Computed values

## aluminum diboride (AlB2) (P6/mmm, #191), (11-20) slab, 4.5 Å film
DFT (r2SCAN) results
γ_surf: 2.32 J m-2

## Zr-Cu-Ga compound Zr5Cu2Ga (I4/mmm, #139)
DFT (PBEsol) results
volume: 18.2 Å³ per atom

## LaScNiP2 (lanthanum scandium nickel phosphide) (P63mc, #186), (10-10) slab, 10.4 Å film
DFT (r2SCAN) results
γ_surf: 1.84 J m-2

## YNi2Al3 (P6/mmm), neutral Al vacancy (site 1 of 2), 36-atom cell, from the pure elements
hybrid DFT (HSE06) results
remark: doubtful: it includes the strain energy of another functional's geometry
E_f: 3.01 eV

## CrRuIrGa (F-43m), (110) surface, 10.5 Å film
PET-OMat-S (machine-learned potential) results
remark: not the ground state
γ_surf: 2.18 J m-2

## Fe-Ir-Al compound Fe2IrAl3 (P4/mmm, #123)
mBEEF results
net magnetic moment μ: 0.16 μB per atom

## HfGeO4 (I41/a), Ir substituting for Hf, 1 in 10
DFT (PBEsol) results
remark: doubtful: two programs disagree under PBEsol
substitution energy E_sub: 11.27 eV

## AlB2-type ScZn2(11-20) slab, 4.3 Å film
DFT (r2SCAN) results
γ_surf: 1.51 J m-2

## Ca-Mg-In compound CaMgIn (Pnma, #62), (001) slab, 4.4 Å film
hybrid DFT (HSE06) results
calculated energy band gap: 0.00 eV

## Sc3GaO (scandium gallium oxide) (Cmcm, #63)
DFT (r2SCAN) results
volume: 16.7 Å³ per atom

## Zr5V2C2N5 (P1, #1), neutral N monovacancy (v_N) (site 5 of 5), 28-atom cell, from the pure elements
DFT (r2SCAN) results
remark: doubtful: the cells may differ in a second way, such as a distortion that only some of them made, so their differences needn't come from the stated change
E_f: 3.80 eV

## Sn6SiO8 (F-43m, #216), Bi dopant on a Si site (BiSi), 1 in 4
SCAN+rVV10 results
remark: doubtful
net spin magnetization integrated over the cell: 1 μB

## ThCr2Si2-type GdIr2Si2(100) slab, 8.1 Å film
DFT (r2SCAN) results
remark: not the ground state
average DOS within approximately ±0.2 eV of the Fermi level: 0.609 states/eV per atom
spin polarization near E_F: 8.63 %
maximum atom-resolved spin moment: 7.172 μB

## Ca-Y-Ir compound CaYIr (F-43m, #216), (110) slab, 7.1 Å film
DFT (PBEsol) results
remark: doubtful: the gap is so narrow that the bands may be crossed or inverted
calculated energy band gap: 0.13 eV

## Zn7Al (I4/mmm), (100) surface, 5.8 Å film
hybrid DFT (HSE06) results
calculated energy band gap: 0.00 eV

## Hf-Fe compound HfFe5 (F-43m, #216)
HSE12s results
net magnetic moment μ: 2.13 μB per atom

## CuZn2AlTe4 (copper zinc aluminum telluride) (I-42m, #121), In dopant on an Al site (InAl), 1 in 5
SevenNet-l3i5 (machine-learned potential) results
substitution energy E_sub: 0.37 eV

## SrCaRu2O6 (strontium calcium ruthenium oxide) (Amm2, #38), P dopant on an O site (PO) (site 2 of 4), 1 in 18
DFT (r2SCAN) results
average DOS within approximately ±0.4 eV of the Fermi level: 0.628 states/eV per atom

## Hf-Fe-Ni compound Hf6FeNi (C2/m, #12), neutral Hf monovacancy (VHf) (12-fold site), 32-atom cell
DFT (r2SCAN) results
average DOS within approximately ±0.4 eV of the Fermi level: 0.945 states/eV per atom

## K2Ti2O5 (C2/m), N substituting for O (next to 1 Ti), 1 in 20
RS-DDH results
remark: doubtful
calculated largest E_g near the Fermi energy: 3.559 eV

## W6P5N (P-62m)
SevenNet-l3i5 (machine-learned potential) results
volume: 13.5 Å³ per atom

## TiSe2O6 (R3, #146), Bi dopant on a Ti site (BiTi), 1 in 4
r2SCAN+D3(BJ) results
cell parameter a: 4.904 Å
average distance from the dopant site to its 6 nearest neighbors: 2.277 Å
relative variation of the volume per atom: 3.470 %

## HfZrMoN3 (hafnium zirconium molybdenum nitride) (P63mc, #186), neutral Mo-on-Zr antisite defect (MoZr), 48-atom cell
DFT (r2SCAN) results
mean outward NN displacement Δr around the defect: -0.052 Å
maximum atomic displacement in the host lattice: 0.062 Å

## HfCoSi (hafnium cobalt silicide) (Pnma, #62)
vdW-DF-C09 results
average DOS within approximately ±0.4 eV of the Fermi level: 0.681 states/eV per atom

## PbB2ZrO6 (R-3, #148), neutral B self-interstitial (B_i), 30-atom cell
BEEF-vdW results
net spin magnetization integrated over the cell: 1 μB
maximum atom-resolved spin moment: 0.170 μB

## Fe-Co-Pd compound Fe2CoPd8 (C2/m, #12)
DFT (PBEsol) results
remark: doubtful
average DOS within approximately ±0.4 eV of the Fermi level: 0.897 states/eV per atom
spin polarization near E_F: -41.74 %

## RuO2 (Pa-3)
r2SCAN+rVV10 results
average DOS within approximately ±0.4 eV of the Fermi level: 0.513 states/eV per atom

## K3WS4 (potassium tungsten sulfide) (I-43m, #217), (001) slab, 15.2 Å film
DFT (r2SCAN) results
mean NN distance: 2.568 Å
distance between the top and bottom atomic planes of the slab: 13.95 Å
closest atom–atom distance: 2.222 Å

## V-W-Cr compound VW3Cr4 (P4/mmm, #123), (110) slab, 4.2 Å film
hybrid DFT (HSE06) results
average DOS within approximately ±0.2 eV of the Fermi level: 0.975 states/eV per atom

## CaGe2O5 (Pbam)
DFT (LDA) results
remark: doubtful: it includes the strain energy of another functional's geometry
formation energy from the elements: -2.49 eV per atom

## Y6GaAs2Se3 (C2/m, #12), neutral C in an interstitial position (C_i), 36-atom cell, from the pure elements
DFT (r2SCAN) results
E_f: 1.08 eV

## SrIn2I4 (strontium indium iodide) (C2/m, #12), Te dopant on an I site (TeI) (3-fold site), 1 in 20
RS-DDH results
calculated largest E_g near the Fermi energy: 1.825 eV
net spin magnetization integrated over the cell: 1 μB
maximum atom-resolved spin moment: 0.228 μB